With PBEsol, we obtain for Nb3CrC3 (space group R3m) (-0.75% biaxial strain parallel to (0001)) a mean atomic volume of 11.2 Å³/atom.
With PBEsol, we obtain for SrCu3O4 (space group P4/mmm) (remark: doubtful) an E_form of -1.18 eV/atom.
With HSE06+D3(BJ), we obtain for MgAl2GeO6 (space group P-3m1) a calculated band-gap energy of 1.58 eV.
With MACE-MPA-0 (machine-learned potential), we obtain for TlNO2 (space group P3_121) (-1.2% biaxial strain parallel to (0001)) a strain energy of 0.510 meV/atom and an average in-plane stress (tensile positive) of -0.394 GPa.
Calculations on KLi2IrH6 (space group P-3m1) with PBEsol yield a second-order elastic constant C33 of 75.68 GPa, a second-order elastic constant C44 of 1.39 GPa and a Hill-averaged Poisson ratio of 0.308.
Calculations on HfZrTiRuN4 (space group P2/m) (+4.5% biaxial strain parallel to (001)) with r2SCAN yield a DOS within ~0.2 eV of E_F of 0.757 states/eV per atom, a strain energy of 51.89 meV/atom and an average in-plane stress (tensile positive) of 16.80 GPa.
With HSE12s+SOC, we obtain for L10 TiIr (uniaxial [001] strain of -2.4%) a DOS within ~0.2 eV of E_F of 0.626 states/eV per atom, a Fermi velocity averaged over the Fermi surface of 5.254 10⁵ m/s and a stress along the uniaxial loading direction (positive for tension) of -6.723 GPa.
Calculations on Cd3BeS2Te2 (space group Pm) (+0.75% biaxial strain parallel to (001)) with r2SCAN yield a mean atomic volume of 27.2 Å³/atom.
Calculations on C8H12S4 (space group P-1) with r2SCAN+D3(BJ) yield a directional harmonic mean hole mass ⟨1/m_h*⟩⁻¹ of 2.010 m_0.
Calculations on LiLu2OsO6 (space group P21/c) (on the lattice of LiLa2OsO6) with HSE06 yield a calculated band-gap energy of 2.31 eV.
With r2SCAN+rVV10+SOC, we obtain for LaY3Zn3Ga (space group R-3m) (R-3m ordered phase, 50% dissimilar pairs) a DOS within ~0.4 eV of E_F of 0.754 states/eV per atom.
Calculations on Ti6MoAl5 (space group Cmmm) with r2SCAN yield a cell parameter a of 4.518 Å, a b-axis lattice constant of 13.55 Å, a unit cell dimension c of 6.247 Å, a crystal density of 4.499 g/cm³ and a ⟨d_NN⟩ of 2.711 Å.
With BEEF-vdW, we obtain for CoNi3Sn2 (space group P-3m1) (-1.2% biaxial strain parallel to (0001)) a DOS within ~0.2 eV of E_F of 0.657 states/eV per atom.
With PBEsol, we obtain for TiV3O8 (space group Pm) a DOS within ~0.4 eV of E_F of 0.360 states/eV per atom, a spin polarization near E_F of 73.34 % and a highest spin magnetic moment among all atomic sites of 1.066 Bohr magnetons.
Calculations on Pb2SnZnS4 (space group Pm) with WC (remark: doubtful: it includes the strain energy of another functional's geometry) yield an E_form of -0.46 eV/atom.
With PBEsol, we obtain for AuCuFe2O4 (space group P-6m2) (+2.4% biaxial strain parallel to (0001)) (remark: doubtful: it relaxed to a cell whose proportions differ from the given one's by over 8%) a net magnetization of 0.25 μB per atom.
With SOGGA, we obtain for Mn6CN2 (space group P-31m) a net magnetization of 1.18 μB per atom.
Calculations on SnSiO4 (space group P312) (P312 order with 12% unlike pairs) with MACE-MPA-0+D3(BJ) (machine-learned potential) yield a mean atomic volume of 19.7 Å³/atom.
Calculations on C6H5N3OS (space group P2_1) (external pressure of 6 GPa) with PET-MAD-S 1.6+D3(BJ) (machine-learned potential) yield a softest optical mode frequency at q = 0 (negative if unstable) of 57.60 1/cm.
With r2SCAN+rVV10, we obtain for Pd2Pt4Ge3 (space group Amm2) (uniaxial [010] strain of -1%) a DOS within ~0.2 eV of E_F of 0.221 states/eV per atom.
With LDA, we obtain for InAl5Sb6 (space group Pm) (+0.5% biaxial strain parallel to (001)) a directional harmonic mean hole mass ⟨1/m_h*⟩⁻¹ of 0.156 m_0.
With WC, we obtain for Pb6SiS8 (space group F-43m) (remark: doubtful: it includes the strain energy of another functional's geometry) an E_form of -0.41 eV/atom.
With PBEsol, we obtain for MoPd4Ag (space group Pmmm) a DOS within ~0.2 eV of E_F of 0.594 states/eV per atom.
Calculations on Cs2LiYI6 (space group Fm-3m) (+1% uniaxial strain along [110]) with HSE06 yield a crystal density of 4.268 g/cm³, a ⟨d_NN⟩ of 3.250 Å, a smallest first-neighbour distance of yttrium of 3.010 Å, a distance from yttrium to the furthest atom in its first coordination sphere of 3.014 Å and an average Poisson strain of -0.276 %.